rhombohedral ordered Zn0.75Hg0.25Te (space group R3m) by DFT-PBE -> density 6.023 g/cm³, average nearest-neighbor distance ⟨dNN⟩ 2.697 Å, a-axis length 4.450 Å, c 43.75 Å, average of the 4 shortest interatomic distances from the Zn site 2.699 Å
orthorhombic ReNi2Zn (space group Pmmm) by DFT-PBE -> density of states within about 0.2 eV of the Fermi energy 0.809 states/eV per atom, average electron speed at the Fermi level 2.607 10⁵ m/s, isotropic shear modulus μ (Hill approximation) 75.52 GPa, E_Hill 201.0 GPa, Poisson's ratio (Voigt–Reuss–Hill average) 0.331, polycrystalline P-wave velocity 4.960 km/s
Ti3Hf2C2N3 (space group I4/mmm), +2.4% biaxial strain in the (001) plane by LAK -> mean atomic volume 11.4 Å³ per atom
ZrNb2N3 (space group Immm), +2.4% biaxial strain in the (100) plane by DFT-PBE -> mean atomic volume 11.6 Å³ per atom